Crystal  Space group  Method  net spin moment [Bohr magnetons per atom]
YCu4P2  R-3m, rhombohedral  r²SCAN  0.00
Mg3WO6  R-3, rhombohedral  r²SCAN  0.00